Computed values

## ordered InSe0.5S0.5 (Pmn2_1, No. 31)
DFT-PBEsol results
remark: doubtful: it relaxed to a cell whose proportions differ from the given one's by over 8%
formation energy from the elements: -0.50 eV per atom

## HfNb3CN2 (C2, No. 5), B_{C}, 1 of 5 replaced
r2SCAN+SOC results
density of states within about 0.4 eV of the Fermi energy: 0.374 states/eV per atom

## ordered NbS0.5Se1.5 (P-6m2, No. 187), Ta_{Nb} (site 1 of 3), 1 of 12 replaced
rVV10 results
energy of substitution: 0.07 eV

## ZnGa2SnN4 (Pmm2), V substituting for Sn, 1 in 4
DFT-r2SCAN results
lattice constant a: 3.256 Å
cell length b: 6.485 Å
unit-cell edge length c: 4.627 Å
mean distance between the dopant and its 4 nearest neighbours: 1.904 Å
relative variation of the volume per atom: -1.875 %